Simulation summary

With TASK, we obtain for H_i close to the Si(110)–SiO2 boundary (interface 1, 0.3 Å deep in Si, 1 bonded Si neighbours when charged +1, 1 when charged -1) (remark: one site in one model; shallow levels aren't counted) a thermodynamically stable charge state with the Fermi level at the Si valence band maximum of 1 e and a stable charge state at the Si CBM of -1 e.
With HSE06, we obtain for an O vacancy with added 2 H near the interface of HfO2 on Si(001) (6.5 Å into the amorphous HfO2 from interface 1, the upper (001) face of Si against HfO2) (remark: one site in one model; shallow levels aren't counted) a thermodynamically stable charge state with the Fermi level at the Si valence band maximum of 2 e and a stable charge state at the Si CBM of 0.00 e.
Calculations on an O vacancy near the interfaces of ZrO2 over SiO2 on Si(001) (3.7 Å deep in a-ZrO2, measured from interface 3, the 2nd SiO2/ZrO2 interface, 3-fold Zr-coordinated site) with HSE06 (remark: one site in one model; shallow levels aren't counted; a lower structure may be missing) yield a thermodynamically stable charge state with the Fermi level at the Si valence band maximum of 2 e and a stable charge state at the Si CBM of 0.00 e.